Computed values

* elpasolite Cs2NaYCl6: r2SCAN+rVV10 ρ_calc 3.25 g/cm3, energy relative to competing phases -30 meV/atom, cohesive energy 4.03 eV per atom